First-principles data

HSE06 gives the (001) facet of Y5InTe4 [I4/m] (9.1 Å thin film) a N(E) within ~0.2 eV of EF of 0.319 states/eV per atom.